Simulation summary

When Rb2AgTaS4 in Fddd is calculated with r2SCAN+rVV10, the electron density-of-states effective mass is 4.2 mₑ, the effective density of states at the conduction band edge at 300 K is 2.1e+20 cm⁻³, the energy separation to the next conduction band is 0.00 eV, the hole effective mass m$_p$* is 1.8 mₑ, the density of states effective mass of holes is 3.1 mₑ and the effective density of states for holes at T = 300 K is 1.4e+20 cm⁻³.
We ran r2SCAN+U on orthorhombic SmMnO$_3$ and found that its electron density-of-states effective mass is 1.9 mₑ, its effective density of states at the conduction band edge at 300 K is 6.6e+19 cm⁻³, its energy distance to the next-lowest conduction band with the same spin orientation is 0.81 eV, its ΔE from CBM to opposite-spin CBM is 1.97 eV, its hole effective mass m$_p$* is 2.6 mₑ and its density of states effective mass of holes is 2.8 mₑ.
We ran r2SCAN+rVV10 on C$_{13}$H$_{17}$ClN$_4$O$_3$ in #2 and found that its electron density-of-states effective mass is 9.1 mₑ, its effective density of states at the conduction band edge at 300 K is 6.8e+20 cm⁻³, its energy separation to the next conduction band is 0.05 eV, its hole effective mass m$_p$* is 4.6 mₑ, its density of states effective mass of holes is 5.4 mₑ and its effective density of states for holes at T = 300 K is 3.2e+20 cm⁻³.
We ran r2SCAN+rVV10 on C$_{26}$H$_{32}$N$_4$NiO$_4$P$_2$S$_4$ in #2 and found that its electron density-of-states effective mass is 12 mₑ, its effective density of states at the conduction band edge at 300 K is 1e+21 cm⁻³, its energy distance to the next-lowest conduction band with the same spin orientation is 0.29 eV, its ΔE from CBM to opposite-spin CBM is 0.68 eV, its density of states effective mass of holes is 9.4 mₑ and its effective density of states for holes at T = 300 K is 7.2e+20 cm⁻³.
We ran DFT (r2SCAN) on Ti$_2$FeNiBi$_2$ in #122 and found that its electron density-of-states effective mass is 2.1 mₑ, its effective density of states at the conduction band edge at 300 K is 7.5e+19 cm⁻³, its energy distance to the next-lowest conduction band with the same spin orientation is 0.00 eV, its ΔE from CBM to opposite-spin CBM is 0.02 eV, its hole effective mass m$_p$* is 1.5 mₑ and its density of states effective mass of holes is 3.6 mₑ.
When Ba$_2$CuSn$_2$F$_{14}$ in #15 is calculated with DFT (r2SCAN), the electron density-of-states effective mass is 10 mₑ, the effective density of states at the conduction band edge at 300 K is 8.4e+20 cm⁻³, the energy distance to the next-lowest conduction band with the same spin orientation is 0.00 eV, the ΔE from CBM to opposite-spin CBM is 1.82 eV, the density of states effective mass of holes is 16 mₑ and the effective density of states for holes at T = 300 K is 1.6e+21 cm⁻³.
We ran DFT (r2SCAN) on CaMgSe$_2$ in #123 and found that its electron density-of-states effective mass is 0.30 mₑ, its effective density of states at the conduction band edge at 300 K is 4.2e+18 cm⁻³, its energy separation to the next conduction band is 1.12 eV, its hole effective mass m$_p$* is 0.86 mₑ, its density of states effective mass of holes is 1.5 mₑ and its effective density of states for holes at T = 300 K is 4.4e+19 cm⁻³.
When monoclinic Li$_2$SnO$_3$ in #15 is calculated with DFT (r2SCAN), the electron density-of-states effective mass is 0.45 mₑ, the effective density of states at the conduction band edge at 300 K is 7.7e+18 cm⁻³, the energy separation to the next conduction band is 0.95 eV, the hole effective mass m$_p$* is 3.0 mₑ, the density of states effective mass of holes is 12 mₑ and the effective density of states for holes at T = 300 K is 1.1e+21 cm⁻³.
When VH$_2$Cl$_6$ in #5 is calculated with r2SCAN+U+rVV10, the electron density-of-states effective mass is 6.5 mₑ, the effective density of states at the conduction band edge at 300 K is 4.2e+20 cm⁻³, the energy distance to the next-lowest conduction band with the same spin orientation is 0.04 eV, the ΔE from CBM to opposite-spin CBM is 0.89 eV, the hole effective mass m$_p$* is 7.4 mₑ and the density of states effective mass of holes is 6.1 mₑ.
We ran DFT (r2SCAN) on Cu$_2$GeS$_3$ in #36 and found that its electron density-of-states effective mass is 0.17 mₑ, its effective density of states at the conduction band edge at 300 K is 1.8e+18 cm⁻³, its energy separation to the next conduction band is 0.56 eV, its hole effective mass m$_p$* is 1.3 mₑ, its density of states effective mass of holes is 2.8 mₑ and its effective density of states for holes at T = 300 K is 1.2e+20 cm⁻³.
When CsAuSeS$_2$ in #15 is calculated with r2SCAN+rVV10, the electron density-of-states effective mass is 0.57 mₑ, the effective density of states at the conduction band edge at 300 K is 1.1e+19 cm⁻³, the energy separation to the next conduction band is 0.56 eV, the hole effective mass m$_p$* is 1.7 mₑ, the density of states effective mass of holes is 3.5 mₑ and the effective density of states for holes at T = 300 K is 1.6e+20 cm⁻³.
We ran r2SCAN+rVV10 on KCrAs$_2$OSe$_6$ in #5 and found that its electron density-of-states effective mass is 1.3 mₑ, its effective density of states at the conduction band edge at 300 K is 3.7e+19 cm⁻³, its energy distance to the next-lowest conduction band with the same spin orientation is 0.07 eV, its hole effective mass m$_p$* is 3.3 mₑ, its density of states effective mass of holes is 3.4 mₑ and its effective density of states for holes at T = 300 K is 1.6e+20 cm⁻³.